Calculated properties

We ran HSE06 hybrid DFT on AuAgCs2Cl4F2 (Fmmm, No. 69) (remark: doubtful: two programs disagree under PBEsol) and found that its mean shortest distance from F to any other atom is 1.941 Å and its mean shortest distance from Cl to any other atom is 2.337 Å.